MgAg5Zn2Ga (#36); DFT (r2SCAN); electric field gradient Vzz at Mg 0.18 ×10²¹ V/m²; ηQ(Mg) 0.60; absolute value of eQV_zz/h at the magnesium nucleus 0.850 MHz; position of the highest-frequency peak in the magnesium NQR spectrum 0.240 MHz; electric field gradient Vzz at Ga 4.76 ×10²¹ V/m²; ηQ(Ga) 0.95
Sc3ZnN (#63); DFT (r2SCAN); electric field gradient Vzz at Zn 6.14 ×10²¹ V/m²; ηQ(Zn) 0.02; absolute value of eQV_zz/h at the zinc nucleus 18.1 MHz; position of the highest-frequency peak in the zinc NQR spectrum 5.43 MHz; electric field gradient Vzz at N -0.31 ×10²¹ V/m²; ηQ(N) 0.70
MgNi3Zn4 (#123); DFT (r2SCAN); electric field gradient Vzz at Mg 1.24 ×10²¹ V/m²; ηQ(Mg) 0.00; absolute value of eQV_zz/h at the magnesium nucleus 5.96 MHz; position of the highest-frequency peak in the magnesium NQR spectrum 1.79 MHz; electric field gradient Vzz at Zn 1.23 ×10²¹ V/m²; ηQ(Zn) 0.81
tungsten ditelluride (WTe2) (#12); r²SCAN+rVV10; electric field gradient Vzz at W -17.1 ×10²¹ V/m²; ηQ(W) 0.78
Ti2NbAlC (P4/mmm); DFT (r2SCAN); electric field gradient Vzz at C 0.51 ×10²¹ V/m²; ηQ(C) 0.00
LiBaIn (#139); DFT (r2SCAN); electric field gradient Vzz at Li -0.21 ×10²¹ V/m²; ηQ(Li) 0.89; absolute value of eQV_zz/h at the lithium nucleus 0.204 MHz; position of the highest-frequency peak in the lithium NQR spectrum 0.115 MHz; electric field gradient Vzz at Ba 3.99 ×10²¹ V/m²; ηQ(Ba) 0.00
Li6CoOF6 (#12); r²SCAN+U; electric field gradient Vzz at Co -8.42 ×10²¹ V/m²; ηQ(Co) 0.74; absolute value of eQV_zz/h at the cobalt nucleus 85.5 MHz; position of the highest-frequency peak in the cobalt NQR spectrum 17.3 MHz; electric field gradient Vzz at O -5.98 ×10²¹ V/m²; ηQ(O) 0.02
Sc2Zn (#62); DFT (r2SCAN); electric field gradient Vzz at Zn -2.74 ×10²¹ V/m²; ηQ(Zn) 0.89; absolute value of eQV_zz/h at the zinc nucleus 8.07 MHz; position of the highest-frequency peak in the zinc NQR spectrum 2.17 MHz